First-principles data

Calculations on calcium tantalum niobium nitride (Ca3TaNb2N6) (#12) with DFT-r2SCAN yield a states at the Fermi level of 0.38 per eV per atom.
Calculations on VCrPt2 (P4/mmm) with DFT-r2SCAN yield a states at the Fermi level of 0.70 per eV per atom.
With DFT-r2SCAN, we obtain for the Pd-Au-Al compound Pd3Au2Al4 (#12) a states at the Fermi level of 0.23 per eV per atom.
With DFT-r2SCAN, we obtain for ytterbium aluminum americium oxide (YbAl3AmO7) (#35) a states at the Fermi level of 0.87 per eV per atom.
With DFT-r2SCAN, we obtain for BaPd4In6 (I-42m) a states at the Fermi level of 0.56 per eV per atom.
With DFT-r2SCAN, we obtain for the Mg-Au-Zn compound Mg2Au8Zn (#71) a states at the Fermi level of 0.23 per eV per atom.
Calculations on BaSrAuZn (F-43m) with DFT-r2SCAN yield a states at the Fermi level of 0.88 per eV per atom.
With DFT-r2SCAN, we obtain for the Sr-Cu-In-Ga compound Sr2Cu3InGa4 (#115) a states at the Fermi level of 0.40 per eV per atom.